DFT-r2SCAN predicts that Y3In3SeS5 in Cm has a maximum zone-centre vibrational frequency of the computational cell of 272.0 cm^-1, a Poisson's ratio (Voigt–Reuss–Hill average) of 0.233, a polycrystalline longitudinal elastic wave velocity vl of 3.017 km s⁻¹, a polycrystalline shear wave velocity of 1.781 km s⁻¹ and a θD from the mean sound velocity of 194.3 K.
DFT-PBEsol gives Cd2O8SnZn4 in No. 139 a maximum zone-centre vibrational frequency of the computational cell of 576.6 cm^-1.
PET-OMAD-S (machine-learned potential) predicts that NbTe4 in No. 124 has a maximum zone-centre vibrational frequency of the computational cell of 226.0 cm^-1.
SevenNet-0 (machine-learned potential) predicts that BaLaO8RuSr2Zn in No. 38 has a maximum zone-centre vibrational frequency of the computational cell of 674.6 cm^-1.
PET-OMat-S (machine-learned potential) predicts that AgAlCu2In3 in No. 38 has a maximum zone-centre vibrational frequency of the computational cell of 204.4 cm^-1.
SevenNet-l3i5 (machine-learned potential) predicts that NbO6SnTa in No. 8 has a maximum zone-centre vibrational frequency of the computational cell of 795.5 cm^-1.
SevenNet-0 (machine-learned potential) gives Ti4Fe4CoIr3In4 in P-43m a maximum zone-centre vibrational frequency of the computational cell of 208.5 cm^-1.
PET-OMat-S (machine-learned potential) predicts that Co8SnTa3 in No. 160 has a maximum zone-centre vibrational frequency of the computational cell of 365.3 cm^-1.
DFT-PBEsol gives ordered Sn0.5Ge0.5TaO3 in No. 5 a maximum zone-centre vibrational frequency of the computational cell of 783.6 cm^-1.
PET-OMAD-S (machine-learned potential) gives Ge4PbSSeTe3 in No. 8 a maximum zone-centre vibrational frequency of the computational cell of 241.1 cm^-1 and an alloy formation enthalpy from the Cm parent compounds PbGe4S2Te3 and PbGe4Se2Te3 of 1.130 meV atom⁻¹.
DFT-PBEsol gives MgLaInSiO6 in I-4 a maximum zone-centre vibrational frequency of the computational cell of 758.4 cm^-1.
PET-OMAD-S (machine-learned potential) predicts that PdPt3Ti4 in No. 42 has a maximum zone-centre vibrational frequency of the computational cell of 270.0 cm^-1 and an alloy formation enthalpy from the Pmma parent compounds TiPt and TiPd of -5.462 meV atom⁻¹.
PET-OMat-S (machine-learned potential) gives La6N6Ni4PSb3 in No. 38 a maximum zone-centre vibrational frequency of the computational cell of 753.5 cm^-1 and an alloy formation enthalpy from the I4/mmm parent compounds La3Ni2N3P2 and La3Ni2N3Sb2 of -2.603 meV atom⁻¹.
SevenNet-l3i5+D3(BJ) (machine-learned potential) gives Cs2AgAuCl2F4 in Fmmm a maximum zone-centre vibrational frequency of the computational cell of 420.3 cm^-1.
MACE-MPA-0 (machine-learned potential) predicts that TlInCdGeSe4 in I222 has a maximum zone-centre vibrational frequency of the computational cell of 242.6 cm^-1.
DFT-r2SCAN gives vacancy-ordered double perovskite Cl6Rb2Sn a maximum zone-centre vibrational frequency of the computational cell of 308.0 cm^-1.
MACE-MPA-0 (machine-learned potential) gives AlFe5V2 in No. 21 a maximum zone-centre vibrational frequency of the computational cell of 332.9 cm^-1.
MACE-MPA-0 (machine-learned potential) predicts that O12Se3W in No. 5 has a maximum zone-centre vibrational frequency of the computational cell of 745.8 cm^-1 and an alloy formation enthalpy from the P6322 parent compounds SeO3 and WO3 of -5.320 meV atom⁻¹.
SevenNet-l3i5 (machine-learned potential) predicts that CoFe2Mn4Ni3Pd2 in No. 107 has a maximum zone-centre vibrational frequency of the computational cell of 406.7 cm^-1 and an alloy formation enthalpy from the P4mm parent compounds Mn2FePdNi2 and Mn2FePdCo2 of -7.828 meV atom⁻¹.
MACE-MPA-0 (machine-learned potential) gives ordered Hf0.25Zr0.25Ti0.5NbGe in No. 38 a maximum zone-centre vibrational frequency of the computational cell of 247.4 cm^-1 and an alloy formation enthalpy from the I4mm parent compounds HfTiNb2Ge2 and ZrTiNb2Ge2 of 0.163 meV atom⁻¹.
DFT-PBEsol predicts that K2Sr2Ge2O7 in P-3 has a maximum zone-centre vibrational frequency of the computational cell of 839.4 cm^-1.
DFT-r2SCAN predicts that BaO6SnSrTi in No. 216 has a maximum zone-centre vibrational frequency of the computational cell of 795.6 cm^-1.
rigid-ion Morse (force field) predicts that ordered Sr0.5Ca1.5SnO4 in No. 38 has a maximum zone-centre vibrational frequency of the computational cell of 924.3 cm^-1.
MACE-MPA-0 (machine-learned potential) predicts that Li8O2Br3Cl in Amm2 has a maximum zone-centre vibrational frequency of the computational cell of 561.5 cm^-1 and an alloy formation enthalpy from the I4/mmm parent compounds Li4OBr2 and Li4OCl2 of 1.490 meV atom⁻¹.